First-principles data

hydroxylated monoclinic HfO2(001), with 7.6 bridging OH per nm², surface Hf atom (bonded to 6 O, and to O of the adsorbate; 1.0 Å below the adsorbate-free surface's top heavy atom) beside the adsorbed product of the step O-H* + O-MoO2Cl* → (O)2MoO2* + HCl (earlier: MoO2Cl2 binds at O-H and loses Cl as HCl), coverage 0.95 per nm² by r²SCAN ΔSCF on r²SCAN+rVV10 geometries (remark: its lab check passed, but had no case like this; its calibration, in a metal, may not carry over; the product may have lower forms; less sure for a transition metal in a compound) → Hf 4f7/2 binding energy (referenced to the vacuum level of the adsorbate-free surface, calibrated to one measured line) 21.36 eV
β-Si3N4(0001) with 6.0 NH2 and 6.0 NH per nm², Hf atom (in a molecule with no bond to the surface; bonded to 2 Cl and 10 C) of intact adsorbed HfCp2Cl2, coverage 0.67 per nm² by r²SCAN ΔSCF on r²SCAN+rVV10 geometries (remark: its lab check passed, but had no case like this; its calibration, in a metal, may not carry over; less sure for a transition metal in a compound) → Hf 4f7/2 binding energy (referenced to the vacuum level of the adsorbate-free surface, calibrated to one measured line) 21.07 eV
α-cristobalite SiO2(101) with OSiMe3 and OH coverages of 2.4 and 2.4 nm⁻², Hf atom (in a molecule with no bond to the surface; bonded to 4 N) of intact adsorbed Hf(NEt2)4, coverage 0.61 per nm² by r²SCAN ΔSCF on r²SCAN+rVV10 geometries (remark: its lab check passed, but had no case like this; one of several forms of this termination; its calibration, in a metal, may not carry over; less sure for a transition metal in a compound) → Hf 4f7/2 binding energy (referenced to the vacuum level of the adsorbate-free surface, calibrated to one measured line) 19.45 eV